We ran transition-state theory on optB88-vdW//r²SCAN+rVV10 on bis(ethylcyclopentadienyl)ruthenium adsorbed on bare copper(100) (lateral cell area 1.01 nm², under 10 Pa of gas) (remark: not checked against measurements; crowded by its periodic images) and found that its log10 of the equilibrium fractional coverage by the intact molecule, ignoring reactions (250 °C) is -3.6. We ran transition-state theory on HSE06-D3(BJ)//r²SCAN+rVV10 on the reaction O-H* + Ru(cymene)(chd) → O-Ru(chd)(cymene·H)* (Ru(cymene)(chd) = (1,3-cyclohexadiene)(p-cymene)ruthenium) on Co native oxide surface model: wurtzite CoO(0001), 5.7 OH/nm², all bridging (lateral cell area 1.40 nm², under 10 Pa of gas) (remark: r2SCAN+rVV10 missed its lab check on sticking probabilities; a lower path may exist; the product can fall back, so it assumes a further step that takes 1 s; with estimated vibrations) and found that its log10 of the net rate per site in s⁻¹, ignoring competing reactions (150 °C) is -20.2, its log10 of the net rate per site in s⁻¹, ignoring competing reactions (250 °C) is -19.4, its log10 of the net rate per site in s⁻¹, ignoring competing reactions (350 °C) is -18.9 and its log10 of the net rate per site in s⁻¹, ignoring competing reactions (450 °C) is -18.5. We ran transition-state theory on HSE06-D3(BJ)//r²SCAN+rVV10 on the reaction N-H* + Hf(NMe2)4 → N-Hf(NMe2)3* + HNMe2 (Hf(NMe2)4 = tetrakis(dimethylamido)hafnium) at a full inhibitor layer of (dimethylamino)trimethylsilane (bound by SiMe3(NMe2) + H* → SiC3H9* + C2H7N; 2.5 per nm²) on amorphous Si$_{2}$N$_{2}$O surface terminated with 1.7 NH$_{2}$, 3.4 OH and 3.4 NH groups per nm² (lateral cell area 1.18 nm², under 10 Pa of gas) (remark: not checked against measurements; its edge-sharing tetrahedra may be unusually reactive; one patch of a glass that a learned potential made; the slab has a lower form; with estimated vibrations) and found that its log10 of the net rate per site in s⁻¹, ignoring competing reactions (150 °C) is -28.4, its log10 of the net rate per site in s⁻¹, ignoring competing reactions (250 °C) is -24.8 and its log10 of the net rate per site in s⁻¹, ignoring competing reactions (350 °C) is -22.3. We ran transition-state theory on optB88-vdW//r²SCAN+rVV10 on dicarbonyl(cyclopentadienyl)(ethyl)ruthenium adsorbed on model Ru native oxide: disordered RuO$_{2}$ overlayer on Ru(0001), 3.8 OH per nm² (lateral cell area 1.57 nm², under 10 Pa of gas) (remark: not checked against measurements; its electronic state is in doubt; one patch of a glass that a learned potential made) and found that its log10 of the equilibrium fractional coverage by the intact molecule, ignoring reactions (250 °C) is -4.5. When the reaction N-H* + HfCl4 → N-HfCl3* + HCl at a full inhibitor layer of aniline (bound by aniline + NH2* → C6H6N* + NH3; 3.8 per nm²), less one molecule per cell, on aminated (001) surface of monoclinic HfO$_{2}$ with bridging NH$_{2}$ and OH densities of 3.8 and 3.8 nm⁻², respectively (lateral cell area 1.06 nm², under 10 Pa of gas) is calculated with transition-state theory on rev-vdW-DF2//r²SCAN+rVV10 (remark: not checked against measurements; the slab has a lower form; with estimated vibrations), the log10 of the net rate per site in s⁻¹, ignoring competing reactions (150 °C) is -3.0, the log10 of the net rate per site in s⁻¹, ignoring competing reactions (250 °C) is -0.1 and the log10 of the net rate per site in s⁻¹, ignoring competing reactions (350 °C) is 0.0. When the reaction [C5HF6O2]* + Mo(CO)6 → [C5HF6O2]Mo(CO)5* + CO at a full inhibitor layer of hexafluoroacetylacetone (enol) (bound by Hhfac → C5HO2F6* + ½ H2; 2.8 per nm²) on clean (100)-oriented TiN surface (1.78 nm² surface unit cell) is calculated with r²SCAN+rVV10 (remark: not checked against measurements; from a constrained structure, not a true saddle), the transition-state energy (relative to the separated reactants) is 4.12 eV. When diethylzinc adsorbed on a full inhibitor layer of aniline (bound by aniline + OH* → C6H6N* + H2O; 4.5 per nm²) on amorphous Al$_{2}$O$_{3}$ surface with an OH density of 7.2 nm⁻² (lateral cell area 1.11 nm², under 10 Pa of gas) is calculated with transition-state theory on optB88-vdW//r²SCAN+rVV10 (remark: not checked against measurements; one patch of a glass that a learned potential made; the slab has a lower form; with estimated vibrations), the log10 of the equilibrium fractional coverage by the intact molecule, ignoring reactions (250 °C) is -8.1. When the reaction [C8H17O3P]H* + HfCp(NMe2)3 → [C8H17O3P]Hf(C5H5)(NMe2)2* + HNMe2 (HfCp(NMe2)3 = (cyclopentadienyl)tris(dimethylamido)hafnium) at a full inhibitor layer of octylphosphonic acid (bound by OctPO3H2 → PC8H18O3* + ½ H2; 5.7 per nm²), less one molecule per cell, on bare Ru(0001) (1.57 nm² cell, gas at 10 Pa) is calculated with transition-state theory on rev-vdW-DF2//r²SCAN+rVV10 (remark: not checked against measurements; from a constrained structure, not a true saddle; the final products' energy is unknown; the reference layer relaxed to a lower form; with estimated vibrations), the log10 of the net rate per site in s⁻¹, ignoring competing reactions (150 °C) is -85.8, the log10 of the net rate per site in s⁻¹, ignoring competing reactions (250 °C) is -70.7 and the log10 of the net rate per site in s⁻¹, ignoring competing reactions (350 °C) is -60.5.